First-principles data

When a surface O atom (bonded to Si, and to Si of the adsorbate; 2.5 Å below the adsorbate-free surface's top heavy atom) beside reacted trisilylamine (split into H6NSi2 (on Si) and SiH3 (on O)) on dehydrated amorphous SiO2 surface exposing strained silicon atoms and bearing 1.4 free OH groups per square nanometer (adsorbate coverage of 0.69 per nm²) is calculated with PBEsol ΔSCF on r²SCAN+rVV10 geometries (remark: its lab check passed, but had no case like this; one small patch, and a learned potential made the glass; the surface is metastable, as it has a lower form; other products may be lower), the E_B(O 1s) (adsorbate-free surface E_vac = 0, calibrated to one experimental line) is 537.78 eV and the E_B(O 1s) − E_B(substrate O 1s) is -0.40 eV.